Calculated properties

With r²SCAN, we obtain for Tl6Cd2BiSb (space group Pm) (remark: doubtful: the cell and its end members may not have kept one structure) an alloy formation enthalpy from the P21/m parent compounds Tl3CdBi and Tl3CdSb of 1.040 meV per atom.